DFT results

[r2SCAN+rVV10] Ce-doped polar orthorhombic Hf0.5Zr0.5O2 (Pca2₁) with Ce on 3.12% of cation sites, stress-free, Zr16Hf15CeO64 SQS supercell, one configuration: mean static dielectric constant at fixed strain = 23.6, static relative permittivity εr along the long axis a at constant strain = 20.6, static relative permittivity εr along the b axis at constant strain = 25.4, low-frequency dielectric constant along [001], the polar axis, at constant strain = 24.8
[r2SCAN] amorphous Ga-Zn oxide (Ga:Zn = 1:5), Ga atom (neighbours O at 1.81, 1.85 and 1.91 Å; nearest metal Zn at 2.76 Å; 1.59 Å from the defect) with the most spin in its sphere at an O vacancy (charge +1; the missing O was bonded to 2 Ga and 1 Zn; nearest metals Ga at 1.6 Å, Zn at 1.8 Å, Ga at 2.1 Å, Zn at 3.4 Å and Zn at 3.4 Å) (remark: a learned potential made the glass; this form is never the stable one in HSE06): atomic s spin population ρs in the PAW sphere = 0.086 electrons, p-projected spin density integrated over the atomic PAW sphere = 0.108 electrons, d-orbital spin population in the atom's PAW sphere = 0.007 electrons
[PBEsol] C40 NbSi2 (P6222) (remark: not checked against measurements): product of bulk resistivity and electron mean free path for current along a, with constant mean free path = 19.8 ×10⁻¹⁶ Ω m², ρ₀λ product along c (constant mean free path approximation) = 18.9 ×10⁻¹⁶ Ω m², orientation-averaged ρ₀λ figure of merit in the constant-mean-free-path approximation = 19.5 ×10⁻¹⁶ Ω m²
[r2SCAN+rVV10] ZrCp(NMe2)3 adsorbed on Si0.5Ge0.5(100)-(2×1), with one H on each dimer atom, coverage 0.82 × 10¹⁴ cm⁻², molecular state (remark: one random arrangement of the alloy): adsorbate net charge from Bader analysis = 0.01 e, vacuum level shift ΔE_vac due to adsorption = -0.25 eV